DFT results

Compound  Space group  System  Theory  Remark  Result
β-Si3N4  -  Rh(i) center, most stable configuration of each charge state  DD-r2SCAN  the supercell may bias an open shell's anisotropy; not checked against measurements  lowest principal value of the force dipole tensor at defect charge q = 0 (positive when it dilates the crystal) 1.4 eV; middle principal value of the elastic dipole tensor Pij at q = 0 (positive = expands the crystal) 6.5 eV; largest principal value of the elastic dipole tensor in charge state 0 (positive for lattice expansion) 7.7 eV
zincite (ZnO)  -  nearest-neighbor Li(Zn)–Vac(Zn) pair, most stable configuration of each charge state  r2SCAN  not checked against measurements  lowest principal elastic dipole moment at charge -2 and EF = Ev (positive sign: defect expands the lattice) -3.6 eV; median eigenvalue of Pij for q = -2 and EF = Ev (positive = lattice expansion) -2.9 eV; largest elastic dipole eigenvalue at charge -2, Fermi energy at the valence-band maximum (positive if the lattice expands) -2.7 eV
C  Fd-3m  Li on C's site, in its lowest form at each charge  HSE06  the spin is unsure  lowest principal elastic dipole moment at charge +1 and EF = Ev (positive sign: defect expands the lattice) 3.5 eV; median eigenvalue of Pij for q = +1 and EF = Ev (positive = lattice expansion) 22.4 eV; largest elastic dipole eigenvalue at charge +1, Fermi energy at the valence-band maximum (positive if the lattice expands) 22.4 eV
wurtzite AlN  P63mc  Zr on Al's site next to a vacancy of N, in its lowest form at each charge  r2SCAN  not checked against measurements  lowest principal elastic dipole moment at charge -1 and EF = Ev (positive sign: defect expands the lattice) 2.1 eV; median eigenvalue of Pij for q = -1 and EF = Ev (positive = lattice expansion) 12.2 eV; largest elastic dipole eigenvalue at charge -1, Fermi energy at the valence-band maximum (positive if the lattice expands) 16.4 eV
theta-Al2O3  C2/m  Vac(Al) center, most stable configuration of each charge state  HSE06  a doubtful state; not checked against measurements  lowest principal elastic dipole moment at charge -3 and EF = Ev (positive sign: defect expands the lattice) -17.6 eV; median eigenvalue of Pij for q = -3 and EF = Ev (positive = lattice expansion) 2.6 eV; largest elastic dipole eigenvalue at charge -3, Fermi energy at the valence-band maximum (positive if the lattice expands) 13.6 eV
ordered Hf0.5Zr0.5O2  Pc  Ta(Hf) center, chemically ordered alloy, most stable configuration at every charge state  r2SCAN  not checked against measurements  lowest principal elastic dipole moment at charge +1 and EF = Ev (positive sign: defect expands the lattice) -7.0 eV; median eigenvalue of Pij for q = +1 and EF = Ev (positive = lattice expansion) -5.2 eV; largest elastic dipole eigenvalue at charge +1, Fermi energy at the valence-band maximum (positive if the lattice expands) -1.6 eV
diamond cubic Si  -  nearest-neighbor Ga(Si)–Co(i) pair, most stable configuration of each charge state  DD-r2SCAN  -  lowest principal value of the force dipole tensor at defect charge q = 0 (positive when it dilates the crystal) 3.0 eV; middle principal value of the elastic dipole tensor Pij at q = 0 (positive = expands the crystal) 3.0 eV; largest principal value of the elastic dipole tensor in charge state 0 (positive for lattice expansion) 4.2 eV
alpha-GaN  -  nearest-neighbor As(N)–Vac(Ga) pair, most stable configuration of each charge state  DD-r2SCAN  not checked against measurements  lowest principal elastic dipole moment at charge -2 and EF = Ev (positive sign: defect expands the lattice) 2.5 eV; median eigenvalue of Pij for q = -2 and EF = Ev (positive = lattice expansion) 13.2 eV; largest elastic dipole eigenvalue at charge -2, Fermi energy at the valence-band maximum (positive if the lattice expands) 21.6 eV
low quartz (SiO2)  -  Pt(i) center, most stable configuration of each charge state  DD-r2SCAN  not checked against measurements  lowest principal elastic dipole moment at charge +2 and EF = Ev (positive sign: defect expands the lattice) -5.4 eV; median eigenvalue of Pij for q = +2 and EF = Ev (positive = lattice expansion) 5.3 eV; largest elastic dipole eigenvalue at charge +2, Fermi energy at the valence-band maximum (positive if the lattice expands) 8.0 eV
InGaZnO4  P2/m  Si(Ga) center, ordered cations, ground-state configuration in each charge state  HSE06  not checked against measurements  lowest principal elastic dipole moment at charge +1 and EF = Ev (positive sign: defect expands the lattice) -7.9 eV; median eigenvalue of Pij for q = +1 and EF = Ev (positive = lattice expansion) -4.0 eV; largest elastic dipole eigenvalue at charge +1, Fermi energy at the valence-band maximum (positive if the lattice expands) 3.9 eV
4H-SiC  P6_3mc  nearest-neighbor B(Si)–B(Si) pair, most stable configuration of each charge state  DD-r2SCAN  not checked against measurements  lowest principal value of the force dipole tensor at defect charge q = 0 (positive when it dilates the crystal) -19.9 eV; middle principal value of the elastic dipole tensor Pij at q = 0 (positive = expands the crystal) -15.9 eV; largest principal value of the elastic dipole tensor in charge state 0 (positive for lattice expansion) -5.8 eV
ferroelectric orthorhombic HfO2  -  nearest-neighbor H(i)–H(i) pair, most stable configuration of each charge state  HSE06  not checked against measurements  lowest principal value of the force dipole tensor at defect charge q = 0 (positive when it dilates the crystal) 6.2 eV; middle principal value of the elastic dipole tensor Pij at q = 0 (positive = expands the crystal) 6.9 eV; largest principal value of the elastic dipole tensor in charge state 0 (positive for lattice expansion) 9.0 eV
BN  F-43m  nearest-neighbor C(B)–Vac(N) pair, most stable configuration of each charge state  r2SCAN  the pair may not be bound; not checked against measurements  lowest principal elastic dipole moment at charge +2 and EF = Ev (positive sign: defect expands the lattice) -1.2 eV; median eigenvalue of Pij for q = +2 and EF = Ev (positive = lattice expansion) 0.3 eV; largest elastic dipole eigenvalue at charge +2, Fermi energy at the valence-band maximum (positive if the lattice expands) 0.3 eV
Si2N2O  Cmc2_1  Sn(Si) center, most stable configuration of each charge state  r2SCAN  a doubtful state; not checked against measurements  lowest principal elastic dipole moment at charge -2 and EF = Ev (positive sign: defect expands the lattice) 9.8 eV; median eigenvalue of Pij for q = -2 and EF = Ev (positive = lattice expansion) 18.3 eV; largest elastic dipole eigenvalue at charge -2, Fermi energy at the valence-band maximum (positive if the lattice expands) 23.1 eV
body-centered cubic Mo  -  F(i) center, ground-state configuration along the migration path  r2SCAN  the same calculation in PBEsol missed its lab check  minimum principal component of the elastic dipole tensor (positive = expansive) 20.0 eV; P2, elastic dipole tensor eigenvalue with P1 ≤ P2 ≤ P3 (positive for expansion) 20.0 eV; highest principal component of the elastic dipole tensor, P_max (positive for expansion of the host) 20.4 eV
hexagonal La2O3  P-3m1  Sn on La's site next to a vacancy of La, in the lowest form on its migration path  HSE06  a rival form or path lies close; depends on the cell's size; not checked against measurements  lowest principal elastic dipole moment at charge -2 and EF = Ev (positive sign: defect expands the lattice) -4.8 eV; median eigenvalue of Pij for q = -2 and EF = Ev (positive = lattice expansion) 2.1 eV; largest elastic dipole eigenvalue at charge -2, Fermi energy at the valence-band maximum (positive if the lattice expands) 5.4 eV
rutile SnO2  P4_2/mnm  C(O) center, most stable configuration of each charge state  DD-r2SCAN  not checked against measurements  lowest principal elastic dipole moment at charge +2 and EF = Ev (positive sign: defect expands the lattice) 0.7 eV; median eigenvalue of Pij for q = +2 and EF = Ev (positive = lattice expansion) 7.6 eV; largest elastic dipole eigenvalue at charge +2, Fermi energy at the valence-band maximum (positive if the lattice expands) 21.2 eV
beta-Ga2O3  C2/m  Sc(Ga) center, most stable configuration of each charge state  r2SCAN  not checked against measurements  lowest principal value of the force dipole tensor at defect charge q = 0 (positive when it dilates the crystal) 6.1 eV; middle principal value of the elastic dipole tensor Pij at q = 0 (positive = expands the crystal) 7.0 eV; largest principal value of the elastic dipole tensor in charge state 0 (positive for lattice expansion) 7.7 eV
C54-TiSi2  -  Hf(Ti) center  RPBE  not checked against measurements  minimum principal component of the elastic dipole tensor (positive = expansive) 4.7 eV; P2, elastic dipole tensor eigenvalue with P1 ≤ P2 ≤ P3 (positive for expansion) 5.9 eV; highest principal component of the elastic dipole tensor, P_max (positive for expansion of the host) 6.3 eV
bixbyite In2O3  Ia-3  Ge(i) center, ground-state configuration along the migration path  HSE06  depends on the cell's size; a rival form or path lies close; not checked against measurements  lowest principal elastic dipole moment at charge +4 and EF = Ev (positive sign: defect expands the lattice) 26.8 eV; median eigenvalue of Pij for q = +4 and EF = Ev (positive = lattice expansion) 29.9 eV; largest elastic dipole eigenvalue at charge +4, Fermi energy at the valence-band maximum (positive if the lattice expands) 34.5 eV
zinc-blende Si0.5Ge0.5  F-43m  nearest-neighbor H(i)–O(i) pair, chemically ordered alloy, most stable configuration at every charge state  DD-r2SCAN  not checked against measurements  lowest principal elastic dipole moment at charge +1 and EF = Ev (positive sign: defect expands the lattice) 3.9 eV; median eigenvalue of Pij for q = +1 and EF = Ev (positive = lattice expansion) 4.9 eV; largest elastic dipole eigenvalue at charge +1, Fermi energy at the valence-band maximum (positive if the lattice expands) 18.0 eV
anatase TiO2  I41/amd  Fe on Ti's site, in its lowest form at each charge  DD-r2SCAN  the supercell may bias an open shell's anisotropy; not checked against measurements  lowest principal value of the force dipole tensor at defect charge q = 0 (positive when it dilates the crystal) -3.3 eV; middle principal value of the elastic dipole tensor Pij at q = 0 (positive = expands the crystal) 0.6 eV; largest principal value of the elastic dipole tensor in charge state 0 (positive for lattice expansion) 0.6 eV
rock-salt MgO  -  As(i) center, ground-state configuration along the migration path  HSE06  not checked against measurements  lowest principal elastic dipole moment at charge +3 and EF = Ev (positive sign: defect expands the lattice) 31.5 eV; median eigenvalue of Pij for q = +3 and EF = Ev (positive = lattice expansion) 31.5 eV; largest elastic dipole eigenvalue at charge +3, Fermi energy at the valence-band maximum (positive if the lattice expands) 41.4 eV
MnP-type NiSi  -  nearest-neighbor Cr(Ni)–Vac(Ni) pair, ground-state configuration along the migration path  PBEsol  a rival form or path lies close; not checked against measurements  minimum principal component of the elastic dipole tensor (positive = expansive) -6.3 eV; P2, elastic dipole tensor eigenvalue with P1 ≤ P2 ≤ P3 (positive for expansion) -2.4 eV; highest principal component of the elastic dipole tensor, P_max (positive for expansion of the host) -0.1 eV
monoclinic ZrO2  -  Ca(i) center, ground-state configuration along the migration path  PBEsol  a rival form or path lies close; not checked against measurements  lowest principal elastic dipole moment at charge +2 and EF = Ev (positive sign: defect expands the lattice) 7.2 eV; median eigenvalue of Pij for q = +2 and EF = Ev (positive = lattice expansion) 18.8 eV; largest elastic dipole eigenvalue at charge +2, Fermi energy at the valence-band maximum (positive if the lattice expands) 22.3 eV
zinc-blende GaAs  -  P(i) center, ground-state configuration along the migration path  PBEsol  a rival form or path lies close; the same calculation in r2SCAN missed its lab check  lowest principal elastic dipole moment at charge +1 and EF = Ev (positive sign: defect expands the lattice) 6.2 eV; median eigenvalue of Pij for q = +1 and EF = Ev (positive = lattice expansion) 8.6 eV; largest elastic dipole eigenvalue at charge +1, Fermi energy at the valence-band maximum (positive if the lattice expands) 17.6 eV
rhombohedral LaAlO3  R-3c  interstitial Cu, in the lowest form on its migration path  PBEsol  rough, as the host's stress is far from linear; a rival form or path lies close; not checked against measurements  lowest principal elastic dipole moment at charge +1 and EF = Ev (positive sign: defect expands the lattice) 12.7 eV; median eigenvalue of Pij for q = +1 and EF = Ev (positive = lattice expansion) 16.2 eV; largest elastic dipole eigenvalue at charge +1, Fermi energy at the valence-band maximum (positive if the lattice expands) 26.3 eV
theta-CuAl2  I4/mcm  Ir on Cu's site  RPBE  not checked against measurements  minimum principal component of the elastic dipole tensor (positive = expansive) 1.9 eV; P2, elastic dipole tensor eigenvalue with P1 ≤ P2 ≤ P3 (positive for expansion) 1.9 eV; highest principal component of the elastic dipole tensor, P_max (positive for expansion of the host) 2.2 eV
zircon-type ZrSiO4  -  Vac(Si) center, most stable configuration of each charge state  DD-r2SCAN  the same atoms are lower as another defect; a doubtful state; the supercell may bias an open shell's anisotropy; not checked against measurements  lowest principal value of the force dipole tensor at defect charge q = 0 (positive when it dilates the crystal) -2.7 eV; middle principal value of the elastic dipole tensor Pij at q = 0 (positive = expands the crystal) 7.6 eV; largest principal value of the elastic dipole tensor in charge state 0 (positive for lattice expansion) 13.6 eV
L12 Al3Sc  Pm-3m  Cu on Sc's site  r2SCAN  not checked against measurements  minimum principal component of the elastic dipole tensor (positive = expansive) -2.9 eV; P2, elastic dipole tensor eigenvalue with P1 ≤ P2 ≤ P3 (positive for expansion) -2.9 eV; highest principal component of the elastic dipole tensor, P_max (positive for expansion of the host) -1.5 eV